Compound  Symmetry  System  Theory  Remark  Result
SrGaSi  I41md  Y substituting for Sr, 1 in 10  PET-OMat-S (machine-learned potential)  -  substitution energy -0.5 eV
magnesium zirconium nitride MgZrN2  No. 62  (001) face, film 11.1 angstroms in thickness  TM  doubtful: it includes the strain energy of another functional's geometry  surface energy 1.6 J/m²
WMoS2Se2  P-6m2  V substituting for W (next to 6 S), 1 in 6  vdW-DF-C09  doubtful  net spin moment of the cell 0.001 μB; largest spin moment on one atom 0.000 μB
Sr-Ir-Zn compound SrIrZn2  No. 166  -  PBEsol  -  volume 21 Å³ per atom
Pt-Ag-Zn compound Pt2AgZn2  No. 127  (100) face, film 7.3 angstroms in thickness  HSE06  doubtful: it includes the strain energy of another functional's geometry  surface energy 1.5 J/m²
Bi2Sb2S3Se3  No. 26  -  PBEsol  -  calculated band gap 1.0 eV
Sr-Pt-Zn-In compound SrPt2ZnIn  No. 119  neutral Pt-on-In antisite defect (Pt(In)), calculated in a cell of 25 atoms  HSE06  -  density of states within about 0.4 eV of the Fermi level 0.342 states/eV per atom
Zn2Ge3O8 (100) surface  No. 12  film 9.6 angstroms in thickness  MACE-MPA-0 (machine-learned potential)  -  surface energy 0.6 J/m²
barium manganese iron phosphide BaMnFeP2  No. 119  As at the P position (As(P)), site fraction 1/10  PBEsol  -  substitution energy 0.8 eV
NiAs-type MgTe  P63/mmc  Y substituting for Mg, 1 in 18  r²SCAN  doubtful  net spin moment of the cell 0.499 μB; largest spin moment on one atom 0.174 μB
Sn2Si5C6Ge  Cm  Ga substituting for Si (site 2 of 5), 20% Ga  mBEEF  -  density of states within about 0.4 eV of the Fermi level 0.154 states/eV per atom
Mg2ZnO3  P4/mmm  Cd substituting for Zn, 1 in 8  HSE06  -  calculated widest gap near the Fermi level 3.420 eV; calculated gap between filled and empty levels 3.420 eV